First-principles data

## gas-phase ion-pair formation e⁻ + MoO2Cl(OEt) → MoOCl(OEt)⁺ + O⁻ + e⁻
B2GP-PLYP-D3(BJ)//ωB97X-D3(BJ) results
remark: not checked against measurements
thermochemical threshold energy at 0 K: 13.09 eV

## gas-phase dissociative electron attachment e⁻ + AlH(SMe) → AlH + SMe⁻
B2GP-PLYP-D3(BJ)//ωB97X-D3(BJ) results
remark: not checked against measurements
thermochemical threshold energy at 0 K: 0.69 eV

## the gas-phase dissociative ionization e⁻ + MoCl(CO)3 → Mo(CO)3 + Cl⁺ + 2 e⁻
PBE0-D3(BJ)//ωB97X-D3(BJ) results
remark: not checked against measurements
thermochemical threshold energy at 0 K: 16.58 eV

## ion-pair dissociation of gaseous P(NH2) into P⁺ and NH2⁻ by electron impact
CCSD(T)//ωB97X-D3(BJ) results
remark: not checked against measurements; a ground state's spin is unsure
thermochemical threshold energy at 0 K: 12.76 eV

## dissociative ionization of gaseous BS by electron impact to give B + S⁺ + 2 e⁻
B2GP-PLYP-D3(BJ)//ωB97X-D3(BJ) results
remark: not checked against measurements
thermochemical threshold energy at 0 K: 15.99 eV

## reaction SiF3(NiPr2)(g) + e⁻ → SiF3⁺(g) + NiPr2(g) + 2e⁻
ωB97M-V//ωB97X-D3(BJ) results
remark: not checked against measurements
thermochemical threshold energy at 0 K: 13.59 eV

## electron-induced heterolytic cleavage InH2I → InHI⁺ + H⁻ in the gas phase
ωB97M-V//ωB97X-D3(BJ) results
remark: not checked against measurements
thermochemical threshold energy at 0 K: 9.19 eV

## F⁻ production by DEA to gas-phase PFBr with PBr as the neutral fragment
ωB97M-V//ωB97X-D3(BJ) results
remark: not checked against measurements
thermochemical threshold energy at 0 K: 1.53 eV

## gas-phase dissociative electron attachment e⁻ + iPrNH2 → CH3CH(CH2)NH2 + H⁻, parent molecule: isopropylamine
r2SCAN-D4//ωB97X-D3(BJ) results
remark: not checked against measurements
thermochemical threshold energy at 0 K: 3.43 eV

## electron-induced heterolytic cleavage SiFClBr2 → SiFBr2⁺ + Cl⁻ in the gas phase
B2GP-PLYP-D3(BJ)//ωB97X-D3(BJ) results
remark: not checked against measurements
thermochemical threshold energy at 0 K: 8.98 eV

## dissociative electron ionisation of isolated Mo(NH3) (products: Mo, NH3⁺, 2 e⁻)
ωB97M-V//ωB97X-D3(BJ) results
remark: not checked against measurements; a ground state's spin is unsure
thermochemical threshold energy at 0 K: 10.32 eV

## reaction YOBr(g) + e⁻ → YBr⁻(g) + O(g)
CCSD(T)//ωB97X-D3(BJ) results
remark: not checked against measurements
thermochemical threshold energy at 0 K: 5.93 eV